According to r2SCAN-L, Nb2MoAu2 [I4/mmm] has an energy of formation of -0.14 eV/atom.